- reaction W((CH3)3CN)2(N(CH3)2)2(g) + 5/2 SiH3Cl(g) → WSi2(s) + 2 CH3C(CH2)CH3(g) + 2 CH3NCH2(g) + 1/2 SiCl2(g) + 2 H2(g) + 3/2 HCl(g) + 2 NH3(g): RPBE//rev-vdW-DF2 (remark: this method missed its lab check, putting depositions too far uphill) reaction energy (electronic) 2.12 eV, Δ$_r$G at 200 °C, p$_i$ = 1 bar for every gas -2.58 eV, Δ$_r$G at 300 °C, p$_i$ = 1 bar for every gas -3.49 eV, Δ$_r$G at 400 °C, p$_i$ = 1 bar for every gas -4.41 eV
- gas-to-solid reaction forming one ZrSi$_2$(s) from ZrI$_4$(g) and 2 Si$_2$H$_6$(g), with 2 SiI$_2$(g) and 6 H$_2$(g) as by-products: optB88-vdW//rev-vdW-DF2 (remark: this method missed its lab check, putting depositions too far uphill) reaction energy (electronic) 2.70 eV, Δ$_r$G at 200 °C, p$_i$ = 1 bar for every gas -0.27 eV, Δ$_r$G at 300 °C, p$_i$ = 1 bar for every gas -0.82 eV, Δ$_r$G at 400 °C, p$_i$ = 1 bar for every gas -1.38 eV
- reaction Sc(Me-amd)Cp2(g) + SiH3Cl(g) → ScSi(s) + 5/2 CpH(g) + 3/2 HCN(g) + 9/4 H2(g) + 1/4 N2(g) + HCl(g), Me-amd: N,N'-dimethylacetamidinate: RPBE//rev-vdW-DF2 (remark: this method missed its lab check, putting depositions too far uphill) reaction energy (electronic) 5.44 eV, Δ$_r$G at 200 °C, p$_i$ = 1 bar for every gas 1.26 eV, Δ$_r$G at 300 °C, p$_i$ = 1 bar for every gas 0.52 eV, Δ$_r$G at 400 °C, p$_i$ = 1 bar for every gas -0.23 eV
- reaction Cu(hfac)(vtms)(g) + 1/2 SiH4(g) → Cu(s) + 1/2 SiH3OC(CF3)(CHC(CF3)(O))(g) + 1/2 Hhfac(g) + vtms(g), Hhfac: hexafluoroacetylacetone (enol), hfac: hexafluoroacetylacetonate, vtms: vinyltrimethylsilane, SiC5H12: RPBE//rev-vdW-DF2 (remark: this method missed its lab check, putting depositions too far uphill) reaction energy (electronic) -0.12 eV, Δ$_r$G at 200 °C, p$_i$ = 1 bar for every gas -0.64 eV, Δ$_r$G at 300 °C, p$_i$ = 1 bar for every gas -0.75 eV, Δ$_r$G at 400 °C, p$_i$ = 1 bar for every gas -0.86 eV
- reaction Ir(C2H4)2Cp(g) + 9/4 H2O(g) → Ir(s) + 7/8 CpH(g) + 7/4 C2H4(g) + 9/8 CO2(g) + 21/8 H2(g): rev-vdW-DF2 (remark: this method missed its lab check, putting depositions too far uphill) reaction energy (electronic) 0.81 eV, Δ$_r$G at 200 °C, p$_i$ = 1 bar for every gas -1.74 eV, Δ$_r$G at 300 °C, p$_i$ = 1 bar for every gas -2.15 eV, Δ$_r$G at 400 °C, p$_i$ = 1 bar for every gas -2.56 eV
- reaction WOCl4(g) + 8/17 (CH3)3CNH2(g) → W(s) + 5/17 CH3CCH(g) + CO(g) + 4/17 N2(g) + 4 HCl(g): RPBE//rev-vdW-DF2 (remark: this method missed its lab check, putting depositions too far uphill) reaction energy (electronic) 4.21 eV, Δ$_r$G at 200 °C, p$_i$ = 1 bar for every gas 0.97 eV, Δ$_r$G at 300 °C, p$_i$ = 1 bar for every gas 0.40 eV, Δ$_r$G at 400 °C, p$_i$ = 1 bar for every gas -0.18 eV
- reaction 2 Ni(CH2CHCH2)Cp(g) + 17/2 [AlH(CH3)2]2(g) → Ni2Al3(s) + 2 Al(CH2CHCH2)(CH3)2(g) + 2 AlCp(g) + 10 Al(CH3)3(g) + 17/2 H2(g): optB88-vdW//rev-vdW-DF2 (remark: this method missed its lab check, putting depositions too far uphill) reaction energy (electronic) 3.32 eV, Δ$_r$G at 200 °C, p$_i$ = 1 bar for every gas -5.41 eV, Δ$_r$G at 300 °C, p$_i$ = 1 bar for every gas -7.08 eV, Δ$_r$G at 400 °C, p$_i$ = 1 bar for every gas -8.75 eV
- reaction Hf(N(CH3)2)3Cp(g) + 2 SiH4(g) → HfSi2(s) + 4 C2H4(g) + 3 HCN(g) + 6 H2(g): rev-vdW-DF2 (remark: this method missed its lab check, putting depositions too far uphill) reaction energy (electronic) 7.83 eV, Δ$_r$G at 200 °C, p$_i$ = 1 bar for every gas 0.13 eV, Δ$_r$G at 300 °C, p$_i$ = 1 bar for every gas -1.26 eV, Δ$_r$G at 400 °C, p$_i$ = 1 bar for every gas -2.65 eV
- reaction Ru(acac)3(g) + 69/4 O2(g) → Ru(s) + 15 CO2(g) + 21/2 H2O(g), acac: acetylacetonate: optB88-vdW//rev-vdW-DF2 (remark: this method missed its lab check, putting depositions too far uphill) reaction energy (electronic) -70.62 eV, Δ$_r$G at 200 °C, p$_i$ = 1 bar for every gas -74.96 eV, Δ$_r$G at 300 °C, p$_i$ = 1 bar for every gas -75.91 eV, Δ$_r$G at 400 °C, p$_i$ = 1 bar for every gas -76.86 eV
- reaction MoO2F2(g) + 1/3 CH3CH(CH3)OH(g) → Mo(s) + CO2(g) + 1/3 H2O(g) + 2 HF(g): r2SCAN+rVV10//rev-vdW-DF2 (remark: this method missed its lab check, putting depositions too far uphill) reaction energy (electronic) 1.77 eV, Δ$_r$G at 200 °C, p$_i$ = 1 bar for every gas 0.51 eV, Δ$_r$G at 300 °C, p$_i$ = 1 bar for every gas 0.26 eV, Δ$_r$G at 400 °C, p$_i$ = 1 bar for every gas 0.01 eV
- the reaction 3 MoBr4(g) + 5 SiH3CH3(g) → Mo3Si(s) + 4 SiHBr3(g) + 11/2 H2(g) + 5 CH3(g): optB88-vdW//rev-vdW-DF2 (remark: this method missed its lab check, putting depositions too far uphill) reaction energy (electronic) 3.70 eV, Δ$_r$G at 200 °C, p$_i$ = 1 bar for every gas -0.44 eV, Δ$_r$G at 300 °C, p$_i$ = 1 bar for every gas -1.16 eV, Δ$_r$G at 400 °C, p$_i$ = 1 bar for every gas -1.89 eV
- reaction 1/2 [Cu(Me-amd)]2(g) + 7/2 [AlH(CH3)2]2(g) → CuAl2(s) + Al(Me-amd)(CH3)2(g) + 4 Al(CH3)3(g) + 7/2 H2(g), Me-amd: N,N'-dimethylacetamidinate: RPBE//rev-vdW-DF2 (remark: this method missed its lab check, putting depositions too far uphill) reaction energy (electronic) -0.37 eV, Δ$_r$G at 200 °C, p$_i$ = 1 bar for every gas -3.72 eV, Δ$_r$G at 300 °C, p$_i$ = 1 bar for every gas -4.36 eV, Δ$_r$G at 400 °C, p$_i$ = 1 bar for every gas -5.00 eV